Ge3SiSn3 in Imm2, orthorhombic | N12 | near-Fermi-level density of states (DOS, window half-width ≈ 0.4 eV): 0.081 states/eV per atom
D022 NbAl3 in I4/mmm, Sc substituting for Al (site 2 of 2), 1 in 27 | PBEsol | near-Fermi-level density of states (DOS, window half-width ≈ 0.4 eV): 0.230 states/eV per atom
HfN7V3Zr3 in R3m, rhombohedral, Sn_{V} (site 1 of 3), x_Sn = 16.7% | PBEsol | near-Fermi-level density of states (DOS, window half-width ≈ 0.4 eV): 0.482 states/eV per atom
MoS8Ti2W in Imm2, orthorhombic, V_{S}^0 (site 1 of 4), 24-site supercell | r²SCAN+rVV10 (remark: doubtful: the average over energy may be far from the value at the Fermi level itself, and can even change the other way) | near-Fermi-level density of states (DOS, window half-width ≈ 0.4 eV): 0.342 states/eV per atom
fcc Fe in Fm-3m, cubic, Sb_{Fe}, 1 in every 27 substituted | WC | near-Fermi-level density of states (DOS, window half-width ≈ 0.4 eV): 1.311 states/eV per atom | spin polarization near EF: -44.26 % | total spin magnetic moment of the cell: 65.4 Bohr magnetons | largest local magnetic moment (spin contribution): 2.631 Bohr magnetons
V3Cu2 in I4/mmm | LDA | near-Fermi-level density of states (DOS, window half-width ≈ 0.4 eV): 0.795 states/eV per atom
La5Si2Te in Fmmm, orthorhombic | vdW-DF-cx | near-Fermi-level density of states (DOS, window half-width ≈ 0.4 eV): 1.181 states/eV per atom
Ge6MoTi2 in C222, orthorhombic | HSE06 | near-Fermi-level density of states (DOS, window half-width ≈ 0.4 eV): 0.272 states/eV per atom
A15 Nb3Al in Pm-3n, Mg substituting for Nb, 1 in 24 | HSE06 | near-Fermi-level density of states (DOS, window half-width ≈ 0.4 eV): 0.739 states/eV per atom
Mg2Pt9Ag in P4/mmm, Au substituting for Mg, 1 in 8 | r²SCAN+SOC | near-Fermi-level density of states (DOS, window half-width ≈ 0.4 eV): 0.755 states/eV per atom
Au5Pd5Sc2 in C2/m, monoclinic, Cu_{Au} (next to 4 Au, 6 Pd and 2 Sc), 1 in every 15 substituted | HSE12s | near-Fermi-level density of states (DOS, window half-width ≈ 0.4 eV): 0.248 states/eV per atom
LaP2Y in R-3m, rhombohedral, Se_{P}, x_Se = 12.5% | r²SCAN-L | near-Fermi-level density of states (DOS, window half-width ≈ 0.4 eV): 0.167 states/eV per atom
Ca3InO in Pm-3m, cubic, Na_{Ca}, x_Na = 4.17% | TASK | near-Fermi-level density of states (DOS, window half-width ≈ 0.4 eV): 0.479 states/eV per atom
Se3Zr, Sb_{Se} (3-fold site) in a sheet, x_Sb = 8.33% | PBEsol (remark: doubtful: the cells may differ in a second way, such as a distortion that only some of them made, so their differences needn't come from the stated change) | near-Fermi-level density of states (DOS, window half-width ≈ 0.4 eV): 0.285 states/eV per atom
Al3In5Pt6Si in R3, rhombohedral | HSE06 | near-Fermi-level density of states (DOS, window half-width ≈ 0.4 eV): 0.186 states/eV per atom | energy of mixing ΔE_mix (reference states: Pt6In8Si and Pt6Al8Si, both in space group R-3): 63.68 meV atom⁻¹
Pt3Au in Pm-3m, Cu substituting for Au, 1 in 8 | PBEsol | near-Fermi-level density of states (DOS, window half-width ≈ 0.4 eV): 1.069 states/eV per atom
Y6Se2S3 in P-1, neutral Y vacancy (next to 3 S and 3 Se), 33-atom cell | r²SCAN+D3(BJ) | near-Fermi-level density of states (DOS, window half-width ≈ 0.4 eV): 0.565 states/eV per atom
AsGa2N in R3m, rhombohedral, V_{As}^0, 28-site supercell | TPSS | near-Fermi-level density of states (DOS, window half-width ≈ 0.4 eV): 0.100 states/eV per atom
Ca3Cu2Zn2Sb4 in P-3m1, Cd substituting for Zn, 1 in 6 | PBEsol (remark: doubtful: the average over energy may be far from the value at the Fermi level itself, and can even change the other way) | near-Fermi-level density of states (DOS, window half-width ≈ 0.4 eV): 0.142 states/eV per atom
AuGa3Mg3Pd2 in P-62m, hexagonal, Mn_{Mg}, 1 in every 9 substituted | HSE03 | near-Fermi-level density of states (DOS, window half-width ≈ 0.4 eV): 0.270 states/eV per atom | spin polarization near EF: -0.18 % | total spin magnetic moment of the cell: 4.504 Bohr magnetons | largest local magnetic moment (spin contribution): 4.465 Bohr magnetons
B2 NiAl in Pm-3m, Ru substituting for Ni, 1 in 16 | r²SCAN | near-Fermi-level density of states (DOS, window half-width ≈ 0.4 eV): 0.441 states/eV per atom
CrRh3 in Pm-3m, cubic, Cu_{Cr}, 1 in every 8 substituted | r²SCAN | near-Fermi-level density of states (DOS, window half-width ≈ 0.4 eV): 0.967 states/eV per atom | spin polarization near EF: 21.92 % | total spin magnetic moment of the cell: 11.39 Bohr magnetons | largest local magnetic moment (spin contribution): 2.859 Bohr magnetons
blue gold (AuIn2), Ag_{In}, 1 in every 16 substituted | BEEF-vdW | near-Fermi-level density of states (DOS, window half-width ≈ 0.4 eV): 0.390 states/eV per atom
CaHf2Ni9 in C2/m, Fe substituting for Ni (site 2 of 3), 1 in 27 | r²SCAN | near-Fermi-level density of states (DOS, window half-width ≈ 0.4 eV): 0.802 states/eV per atom | spin polarization near EF: -26.75 % | total spin magnetic moment of the cell: 6.861 Bohr magnetons | largest local magnetic moment (spin contribution): 3.196 Bohr magnetons
PdPt in P-6m2, hexagonal | optPBE-vdW | near-Fermi-level density of states (DOS, window half-width ≈ 0.4 eV): 1.738 states/eV per atom
Al5Ru in I4/mcm, tetragonal, Pd_{Ru}, 1 in every 8 substituted | r²SCAN+D3(BJ)-ATM | near-Fermi-level density of states (DOS, window half-width ≈ 0.4 eV): 0.379 states/eV per atom
La6SSn2Te3 in P-1, triclinic | PBEsol | near-Fermi-level density of states (DOS, window half-width ≈ 0.4 eV): 0.444 states/eV per atom
ScZrGa4 in F-43m, W substituting for Zr, 1 in 4 | HSEsol | near-Fermi-level density of states (DOS, window half-width ≈ 0.4 eV): 0.280 states/eV per atom
Mn3TeO8 in P2, neutral O vacancy (site 4 of 4), 24-atom cell | HSE06 (remark: doubtful: the cell's symmetry or starting geometry may have kept it from a lower structure) | near-Fermi-level density of states (DOS, window half-width ≈ 0.4 eV): 0.089 states/eV per atom | spin polarization near EF: 68.08 % | total spin magnetic moment of the cell: 20 Bohr magnetons | largest local magnetic moment (spin contribution): 3.500 Bohr magnetons
Ga2Pt9Ta in P4/mmm, tetragonal, N_{i}^0, 24-site supercell | r²SCAN | near-Fermi-level density of states (DOS, window half-width ≈ 0.4 eV): 0.427 states/eV per atom
Al2Ir3Rh3 in Pmmm, orthorhombic | r²SCAN | near-Fermi-level density of states (DOS, window half-width ≈ 0.4 eV): 0.851 states/eV per atom
HfNi2Si2 in I4/mmm, Mg substituting for Hf, 1 in 5 | HSEsol | near-Fermi-level density of states (DOS, window half-width ≈ 0.4 eV): 0.333 states/eV per atom